SrMoO3/t-PbTiO3 (P4mm)/SrMoO3 (001) junction with MoO2-terminated electrodes at zero bias (short circuit), film: 17 cation layers, termination: PbO, electrodes: SrMoO3 (cubic perovskite) strained to the film, model: abrupt single-domain by TASK on r²SCAN+rVV10 geometries (remark: the same calculation in r2SCAN+rVV10 missed its lab check; sensitive to the k-mesh; carriers spilled into the film in r2SCAN+rVV10, so barriers and fields reflect a pinned band edge, not the interface; includes any change in the interface's bonding) => change in the electron barrier on polarization switching (pointing away from the electrode minus toward it) 0.99 eV
orthorhombic (Pca2_1) Hf0.5Zr0.5O2(111) ferroelectric capacitor with Ru(0001) electrodes at zero bias, 6 cation planes thick, ordered alloy, hcp Ru strained to fit the film, abrupt single-domain model, polarization counted from cubic fluorite, with Nb in place of all the outermost cations and 1/2 O added for each outermost cation at its top interface, at the top electrode by PBEsol on r²SCAN+rVV10 geometries (remark: the same calculation in r2SCAN+rVV10 missed its lab check; includes any change in the interface's bonding) => change in the electron barrier on polarization switching (pointing away from the electrode minus toward it) -0.30 eV
ferroelectric o-phase (Pca21) Hf0.5Zr0.5O2 (001) layer between two grounded Ti-terminated TiN (111) contacts, 8 cation planes thick, ordered alloy, at -1% biaxial strain, rock-salt TiN strained to fit the film, abrupt single-domain model, polarization counted from cubic fluorite by r²SCAN+rVV10 (remark: this method missed its lab check; includes any change in the interface's bonding) => change in the electron barrier on polarization switching (pointing away from the electrode minus toward it) 0.12 eV, change in the electron barrier on polarization switching (pointing away from the electrode minus toward it, scaled to a thick film) 0.12 eV, effective screening length 0.009 Å
a shorted capacitor of tetragonal (P4mm) PbTiO3 (001) between Al(001) electrodes, 17 cation planes thick, ending in TiO2, fcc Al strained to fit the film, abrupt single-domain model by r²SCAN+rVV10 (remark: this method missed its lab check; sensitive to the k-mesh; carriers spilled into the film in r2SCAN+rVV10, so barriers and fields reflect a pinned band edge, not the interface; includes any change in the interface's bonding) => change in the electron barrier on polarization switching (pointing away from the electrode minus toward it) 0.16 eV, change in the electron barrier on polarization switching (pointing away from the electrode minus toward it, scaled to a thick film) 0.17 eV, effective screening length 0.008 Å
metal–ferroelectric–metal stack (P4mm KNbO3 (001) film, TiC (001) electrodes, short-circuited), 16 cation planes thick, ending in NbO2 below and KO above, rock-salt TiC strained to fit the film, abrupt single-domain model, at the bottom electrode by PBEsol with a finer k-mesh on r²SCAN+rVV10 geometries (remark: the same calculation in r2SCAN+rVV10 missed its lab check; the electrode is strained by up to 8.1%; sensitive to the k-mesh; carriers spilled into the film in r2SCAN+rVV10, so barriers and fields reflect a pinned band edge, not the interface; includes any change in the interface's bonding) => change in the electron barrier on polarization switching (pointing away from the electrode minus toward it) 0.41 eV
wurtzite Al0.67Sc0.33N(0001) capacitor with short-circuited Pt(111) electrodes, 10-cation-layer monodomain film, zigzag-chain ordering of the minority cation, abrupt interfaces, face-centered cubic platinum strained to match by PBEsol on r²SCAN+rVV10 geometries (remark: the same calculation in r2SCAN+rVV10 missed its lab check; includes any change in the interface's bonding) => change in the electron barrier on polarization switching (pointing away from the electrode minus toward it) -0.30 eV
a shorted capacitor of wurtzite Al0.75Sc0.25N (0001) between C-ended TaC(111) electrodes, 8 cation planes thick, ordered alloy with zigzag chains of the rarer cation, rock-salt TaC strained to fit the film, abrupt single-domain model by TASK on r²SCAN+rVV10 geometries (remark: the same calculation in r2SCAN+rVV10 missed its lab check; includes any change in the interface's bonding) => change in the electron barrier on polarization switching (pointing away from the electrode minus toward it) -0.84 eV
a shorted capacitor of wurtzite Ga0.67Sc0.33N (0001) between Nb-ended NbN(111) electrodes, 8 cation planes thick, ordered alloy with zigzag chains of the rarer cation, rock-salt NbN strained to fit the film, abrupt single-domain model by PBEsol with a finer k-mesh on r²SCAN+rVV10 geometries (remark: the same calculation in r2SCAN+rVV10 missed its lab check; the electrode is strained by up to 6.2%; includes any change in the interface's bonding) => change in the electron barrier on polarization switching (pointing away from the electrode minus toward it) 0.17 eV
a shorted capacitor of tetragonal (P4mm) BaTiO3 (001) between RuO2-ended SrRuO3(001) electrodes, 21 cation planes thick, ending in BaO, cubic perovskite SrRuO3 strained to fit the film, abrupt single-domain model by r²SCAN+rVV10 (remark: this method missed its lab check; sensitive to spin; a band edge is near the Fermi level in r2SCAN+rVV10, so carriers may spill into the film; includes any change in the interface's bonding) => change in the electron barrier on polarization switching (pointing away from the electrode minus toward it) 0.85 eV, change in the electron barrier on polarization switching (pointing away from the electrode minus toward it, scaled to a thick film) 1.23 eV, effective screening length 0.158 Å
SrIrO3/t-PbTiO3 (P4mm)/SrIrO3 (001) junction with IrO2-terminated electrodes at zero bias (short circuit), film: 17 cation layers, termination: PbO, electrodes: SrIrO3 (cubic perovskite) strained to the film, model: abrupt single-domain by RPBE on r²SCAN+rVV10 geometries (remark: the same calculation in r2SCAN+rVV10 missed its lab check; a band edge is near the Fermi level in r2SCAN+rVV10, so carriers may spill into the film; includes any change in the interface's bonding) => change in the electron barrier on polarization switching (pointing away from the electrode minus toward it) 1.02 eV
ferroelectric o-phase (Pca21) ZrO2 (111) layer between two grounded Mo-terminated MoN (0001) contacts, thickness 6 cation planes, NiAs-structured MoN strained in plane to the ferroelectric, atomically sharp interfaces, monodomain, polarization with respect to the cubic fluorite phase by PBEsol with a finer k-mesh on r²SCAN+rVV10 geometries (remark: the same calculation in r2SCAN+rVV10 missed its lab check; includes any change in the interface's bonding) => change in the electron barrier on polarization switching (pointing away from the electrode minus toward it) 0.20 eV
a shorted capacitor of wurtzite Al0.75Sc0.25N (0001) between Cr(111) electrodes, 8 cation planes thick, ordered alloy with zigzag chains of the rarer cation, bcc Cr strained to fit the film, abrupt single-domain model by spin-polarized r²SCAN+rVV10 on geometries relaxed without spin (remark: the same calculation in r2SCAN+rVV10 missed its lab check; the electrode is strained by up to 7.1%; an electrode reconstructed; sensitive to spin; includes any change in the interface's bonding) => change in the electron barrier on polarization switching (pointing away from the electrode minus toward it) 0.02 eV
a shorted capacitor of polar (Pca21) ZrO2 (001) between N-ended VN(111) electrodes, 8 cation planes thick, rock-salt VN strained to fit the film, abrupt single-domain model, polarization counted from cubic fluorite by LDA on r²SCAN+rVV10 geometries (remark: the same calculation in r2SCAN+rVV10 missed its lab check; the electrode is strained by up to 5.0%; an electrode reconstructed; includes any change in the interface's bonding) => change in the electron barrier on polarization switching (pointing away from the electrode minus toward it) -0.44 eV
a shorted capacitor of tetragonal (P4mm) KNbO3 (001) between VN(001) electrodes, 17 cation planes thick, ending in NbO2, rock-salt VN strained to fit the film, abrupt single-domain model by spin-polarized r²SCAN+rVV10 on geometries relaxed without spin (remark: the same calculation in r2SCAN+rVV10 missed its lab check; sensitive to the k-mesh; carriers spilled into the film in r2SCAN+rVV10, so barriers and fields reflect a pinned band edge, not the interface; includes any change in the interface's bonding) => change in the electron barrier on polarization switching (pointing away from the electrode minus toward it) 0.02 eV
MFM capacitor at 0 V (ferroelectric: tetragonal P4mm BaTiO3 (001), both electrodes: Pt (001)), 17 cation-containing layers, TiO2 facing the electrodes, film at -1% equibiaxial strain, face-centred cubic Pt strained into registry with it, atomically abrupt, monodomain by spin-polarized r²SCAN+rVV10 on geometries relaxed without spin (remark: the same calculation in r2SCAN+rVV10 missed its lab check; sensitive to the k-mesh; carriers spilled into the film in r2SCAN+rVV10, so barriers and fields reflect a pinned band edge, not the interface; includes any change in the interface's bonding) => change in the electron barrier on polarization switching (pointing away from the electrode minus toward it) 0.77 eV
MFM capacitor at 0 V (ferroelectric: tetragonal P4mm PbTiO3 (001), both electrodes: Pt (001)), 13 cation planes thick, ending in PbO, fcc Pt strained to fit the film, abrupt single-domain model by LDA on r²SCAN+rVV10 geometries (remark: the same calculation in r2SCAN+rVV10 missed its lab check; includes any change in the interface's bonding) => change in the electron barrier on polarization switching (pointing away from the electrode minus toward it) 0.34 eV